Calculated properties

CuGaOS (P2_1/c) by HSE → net spin moment 0.00 μ_B/atom
V2NiPt5 (P4/mmm) by r²SCAN → net spin moment 0.29 μ_B/atom
CaLa2HfO6 (P2_1/c) by r²SCAN → net spin moment 0.00 μ_B/atom
Ba6Bi3O (Cmc2_1) by r2SCAN+rVV10 (remark: the magnetic order is undecided) → net spin moment 0.08 μ_B/atom
AgBi2O2(PO4) (Pna2_1) by r2SCAN+rVV10 → net spin moment 0.00 μ_B/atom
MoPt2 (Immm) by r²SCAN → net spin moment 0.00 μ_B/atom
YSe (P6_3/mmc) by r²SCAN → net spin moment 0.00 μ_B/atom
spinel Na2WO4 by r²SCAN → net spin moment 0.00 μ_B/atom
KLaCo3Ge3 (P4/nmm) by r2SCAN+rVV10 → net spin moment 0.00 μ_B/atom
Hf3V2N6 (R-3m) by GGA-PBEsol → net spin moment 0.00 μ_B/atom
Bi2Te3-type In2Te3 by r2SCAN+rVV10 → net spin moment 0.00 μ_B/atom
Nb5Se8 (C2/m) by r2SCAN+rVV10 → net spin moment 0.00 μ_B/atom